Simulation summary

Cs2CuAs [Cmcm, no. 63]; PET-MAD-S 1.6 (machine-learned potential); shear modulus (Hill average): 6.88 GPa; Young's modulus (Hill average): 18.15 GPa; highest zone-centre vibration of the computed cell: 251.2 cm⁻¹; Poisson's ratio (Hill average): 0.320; longitudinal speed of sound in a polycrystal: 2.329 km/s; transverse speed of sound in a polycrystal: 1.199 km/s
Nb2Ni [I4/mcm, no. 140], Mo_Nb center, 1 out of 16; r2SCAN meta-GGA; lattice constant a: 6.188 Å; lattice constant c: 4.847 Å; mean distance from the doped site to its 15 nearest neighbours: 2.970 Å; change in volume per atom: -0.699 %
Ta2NbWC2 [P3m1, no. 156], (11-20) surface, t_film = 6.2 Å; HSE06 hybrid DFT; theoretical band gap: 0.0 eV
In2AlGa3P4As2 [C2, no. 5]; PET-OMAD-S (machine-learned potential); bulk modulus: 70 GPa
Ge8SSe2Te5 [P1], Bi substituting for Te (site 1 of 5), 1 in 10; DFT-LDA; theoretical gap between filled and empty levels: 0.000 eV
β-zinc molybdate, Mn_Mo center, 1 out of 4; HSE06 hybrid DFT; theoretical widest gap near the Fermi level: 2.470 eV; theoretical gap between filled and empty levels: 2.470 eV; net spin moment of the cell: 1 μB; largest spin moment on one atom: 2.659 μB; vs lab value: undoped ZnMoO4 (wolframite, P2/c): band gap = 3.22 eV
BaCa3La2Nb2O12 [Pm, no. 6]; HSE06 hybrid DFT; theoretical band gap: 4.7 eV
GaAl6P4As3 [Imm2, no. 44], As_Al (q = 0) center (next to 1 As and 3 P), 28-atom supercell, referenced to the pure elements; optPBE-vdW (remark: doubtful: it includes the strain energy of another functional's geometry); formation energy: 2.8 eV